At the r²SCAN level, C substituting for Si at the coincidence interface of tetragonal MoSi2(110) with β-Si3N4(0001) (substituting for Si on the interface plane, one solute atom per 0.53 nm², matched at 3:1 surface cells, rotated by 29.9°, Si3N4 strained by 3.1% and 2.8%) (remark: not checked against measurements; an idealized interface, with no sites tried inside the Si3N4; the solute relaxes over 1 Å off that site) shows an energy of the segregated solute minus that of the solute on a substitutional site in bulk MoSi₂ of -1.42 eV.
At the r²SCAN level, Cl in place of Mo at the CSL interface of tetragonal MoSi₂(110) with body-centered cubic Ta(110) (on the most compressed Mo site, 1 solute/1.06 nm², 3:7 surface cells, twisted by 24.7°, Ta strained by 1.4% and -3.1% in plane) (remark: not checked against measurements; an idealized interface, with no sites tried inside the Ta; a lower, rearranged form isn't counted) shows an energy of the segregated solute minus that of the solute on a substitutional site in bulk MoSi₂ of -0.27 eV.
At the RPBE level, Mn occupying Mo sites at the coincidence-lattice interface of tetragonal MoSi₂(110) against N-terminated TiN(111) (one impurity atom per 0.71 nm², near-coincidence match of 4:9 surface cells, in-plane rotation 0.1°, misfit accommodated by straining TiN 0.9% and 0.6%) (remark: not checked against measurements; an idealized interface, with no sites tried inside the TiN; the solute relaxes over 1 Å off that site) shows a segregation energy at the most stable site, relative to a substitutional site in bulk MoSi₂ (negative = favorable segregation) of -1.17 eV.